crystal & symmetry & system & method & remark & result \\
\hline
zirconium palladium antimonide (ZrPdSb) & Pnma, orthorhombic & r2SCAN-relaxed structure, b < a < c & r2SCAN meta-GGA & - & (ρ₀λ)_a, constant mean free path 21.1 ×10⁻¹⁶ Ω m²; ρλ along the b axis at constant λ 38.3 ×10⁻¹⁶ Ω m²; c-axis ρ₀λ figure of merit in the constant-mean-free-path approximation 28.9 ×10⁻¹⁶ Ω m²; constant-mean-free-path ρλ (harmonic mean over the three principal axes) 27.8 ×10⁻¹⁶ Ω m² \\
silver bismuth sulfide (AgBi$_6$S$_9$) & C2/m, monoclinic & r2SCAN-relaxed structure, b < a < c & LAK & without dispersion, so weakly bound layers or chains may lie too far apart & constant-mean-free-path ρλ (harmonic mean over the three principal axes) 67.0 ×10⁻¹⁶ Ω m² \\
L21 AlCu$_2$Hf & - & - & DFT (PBEsol) & not checked against measurements & ρλ at constant λ 11.6 ×10⁻¹⁶ Ω m² \\
calcium platinum germanide (CaPt$_2$Ge$_2$) & P4/nmm, tetragonal & after r2SCAN structural relaxation & r2SCAN meta-GGA & - & (ρ₀λ)_a, constant mean free path 9.54 ×10⁻¹⁶ Ω m²; c-axis ρ₀λ figure of merit in the constant-mean-free-path approximation 85.8 ×10⁻¹⁶ Ω m²; constant-mean-free-path ρλ (harmonic mean over the three principal axes) 13.6 ×10⁻¹⁶ Ω m² \\
Cs7O & P-6m2 & r2SCAN structure & DFT (PBEsol) & - & (ρ₀λ)_a, constant mean free path 66.2 ×10⁻¹⁶ Ω m²; c-axis ρ₀λ figure of merit in the constant-mean-free-path approximation 59.4 ×10⁻¹⁶ Ω m²; constant-mean-free-path ρλ (harmonic mean over the three principal axes) 63.8 ×10⁻¹⁶ Ω m² \\
Li2AgIn & F-43m & - & HSE06 hybrid DFT & not checked against measurements & ρλ at constant λ 9.73 ×10⁻¹⁶ Ω m² \\
intermetallic NaHg$_2$ & P6/mmm, hexagonal & after r2SCAN structural relaxation & r2SCAN meta-GGA & the lattice has imaginary phonons at 295 K in one or more functionals & (ρ₀λ)_a, constant mean free path 15.4 ×10⁻¹⁶ Ω m²; c-axis ρ₀λ figure of merit in the constant-mean-free-path approximation 10.5 ×10⁻¹⁶ Ω m²; constant-mean-free-path ρλ (harmonic mean over the three principal axes) 13.3 ×10⁻¹⁶ Ω m² \\
indium tantalum sulfide (InTaS$_2$) & P6$_3$/mmc, hexagonal & after r2SCAN structural relaxation & HSE06 hybrid DFT & without dispersion, so weakly bound layers or chains may lie too far apart & (ρ₀λ)_a, constant mean free path 18.3 ×10⁻¹⁶ Ω m²; c-axis ρ₀λ figure of merit in the constant-mean-free-path approximation 37.3 ×10⁻¹⁶ Ω m²; constant-mean-free-path ρλ (harmonic mean over the three principal axes) 22.0 ×10⁻¹⁶ Ω m² \\
magnesium nickel phosphide (MgNi$_2$P) & Pnma, orthorhombic & r2SCAN-relaxed structure, c < b < a & r2SCAN meta-GGA & - & (ρ₀λ)_a, constant mean free path 40.0 ×10⁻¹⁶ Ω m²; ρλ along the b axis at constant λ 22.0 ×10⁻¹⁶ Ω m²; c-axis ρ₀λ figure of merit in the constant-mean-free-path approximation 19.4 ×10⁻¹⁶ Ω m²; constant-mean-free-path ρλ (harmonic mean over the three principal axes) 24.6 ×10⁻¹⁶ Ω m² \\
iridium silicide (Ir$_3$Si) & I4/mcm, tetragonal & after r2SCAN structural relaxation & HSE06 hybrid DFT & - & (ρ₀λ)_a, constant mean free path 17.7 ×10⁻¹⁶ Ω m²; c-axis ρ₀λ figure of merit in the constant-mean-free-path approximation 19.4 ×10⁻¹⁶ Ω m²; constant-mean-free-path ρλ (harmonic mean over the three principal axes) 18.3 ×10⁻¹⁶ Ω m² \\
intermetallic MgAl$_2$ & I4$_1$/amd, tetragonal & - & RPBE & not checked against measurements & (ρ₀λ)_a, constant mean free path 7.37 ×10⁻¹⁶ Ω m²; c-axis ρ₀λ figure of merit in the constant-mean-free-path approximation 8.17 ×10⁻¹⁶ Ω m²; orientation-averaged ρ₀λ figure of merit in the constant-mean-free-path approximation 7.62 ×10⁻¹⁶ Ω m² \\
C15 Bi$_2$Cs & - & after r2SCAN structural relaxation & DFT (PBEsol) & without dispersion, so weakly bound layers or chains may lie too far apart & ρλ at constant λ 15.8 ×10⁻¹⁶ Ω m² \\
B32 LiZn & - & - & r2SCAN + SOC & not checked against measurements & ρλ at constant λ 8.49 ×10⁻¹⁶ Ω m² \\
intermetallic NbRh$_3$ & Pm$\bar{3}$m, cubic & after r2SCAN structural relaxation & HSE06 hybrid DFT & - & ρλ at constant λ 10.7 ×10⁻¹⁶ Ω m² \\
ruthenium boride (Ru$_7$B$_3$) & P6$_3$mc, hexagonal & after r2SCAN structural relaxation & r2SCAN + SOC & - & (ρ₀λ)_a, constant mean free path 17.5 ×10⁻¹⁶ Ω m²; c-axis ρ₀λ figure of merit in the constant-mean-free-path approximation 12.5 ×10⁻¹⁶ Ω m²; constant-mean-free-path ρλ (harmonic mean over the three principal axes) 15.4 ×10⁻¹⁶ Ω m² \\
lithium nickel silicide (LiNi$_2$Si) & Fm$\bar{3}$m, cubic & - & LAK & not checked against measurements & ρλ at constant λ 6.37 ×10⁻¹⁶ Ω m² \\